Simulation summary

- copper pyrovanadate (space group P$\bar{1}$): r²SCAN hole mass (at 37° from the normal to the ac plane) 2.5 m_e, hole mass (at 44° from the normal to the bc plane) 4.0 m_e, hole mass (at 47° from the normal to the bc plane) 36 m_e